{"compound": "C4 Ti2 V1 W1", "space_group": "R3m", "system": "(112̄0) facet, slab thickness = 6.0 Å", "method": "r2SCAN+SOC", "density of states within about 0.2 eV of the Fermi level [states/eV per atom]": 0.458}
{"compound": "CoGa2Al6", "space_group": "Immm", "system": "(001) surface, 12.4 Å film", "method": "LDA", "remark": "doubtful: the k-mesh, or the interpolation on it, may be too coarse", "work function [eV]": 4.55}
{"compound": "Ba3Sr3Ir3Al2Ga", "space_group": "Cm", "method": "HSE06", "formation energy [eV per atom]": -0.45}
{"compound": "Ir1 La2 Mg4 Rh1", "space_group": "Amm2", "system": "Li_Mg (next to 2 Ir, 5 La, 4 Mg and 1 Rh), on 1 of 12 sublattice sites", "method": "r²SCAN", "density of states within about 0.4 eV of the Fermi level [states/eV per atom]": 0.621}
{"compound": "Ca3 La1 Mg4", "space_group": "P4/mmm", "system": "neutral V_Mg (next to 4 Ca and 4 La), cell size N_atoms = 32", "method": "r²SCAN", "density of states within about 0.4 eV of the Fermi level [states/eV per atom]": 0.902}
{"compound": "Cd6SSeTe4", "space_group": "P3m1", "method": "DD-RSH-CAM", "calculated widest gap near the Fermi level [eV]": 1.358, "calculated gap between filled and empty levels [eV]": 1.358}
{"compound": "La3 Ru2", "space_group": "R3̄c", "method": "optB88-vdW", "density of states within about 0.4 eV of the Fermi level [states/eV per atom]": 0.673}
{"compound": "Mg2 Nb1 Pd3", "space_group": "P4/mmm", "system": "(101) facet, slab thickness = 14.1 Å", "method": "PBEsol", "surface energy [J/m²]": 1.85}
{"compound": "Al1 As2 B1", "space_group": "P4̄m2", "method": "r²SCAN", "volume [Å³ per atom]": 18.0}
{"compound": "C1 Cr2 N3 W2", "space_group": "P6̄m2", "system": "Mo_W, 5.56% Mo doping", "method": "BEEF-vdW", "density of states within about 0.4 eV of the Fermi level [states/eV per atom]": 0.584}
{"compound": "Ag1 Y5", "space_group": "P4/mmm", "system": "(110) facet, slab thickness = 10.0 Å", "method": "SOGGA", "work function [eV]": 2.86}
{"compound": "Nb1 Te2", "system": "In_Nb in a sheet, on 1 of 12 sublattice sites", "method": "r²SCAN", "substitution energy [eV]": 1.90}